Ba$_{3}$Ir(CN)$_{3}$ (P6$_{3}$/m, #176) (temperature: 600, carriers: holes, doping: 19) was studied in r2SCAN, where its AMSET hole mobility along the second-best axis at 600 K equals 1 cm² V⁻¹ s⁻¹, its fraction of hole scattering due to polar phonons in the pure crystal at 600 K equals 97 %, its polar optical phonon scattering rate of holes in the pure crystal at 600 K equals 689.7 per ps, its hole mobility at p = 10¹⁹ cm⁻³ and 600 K (AMSET) equals 1 cm² V⁻¹ s⁻¹, its AMSET electrical conductivity at 600 K for a hole concentration of 10¹⁹ cm⁻³ equals 2 S/cm and its doping-optimised p-type AMSET power factor along the most favourable axis at 600 K equals 10.6 μW/(cm K²).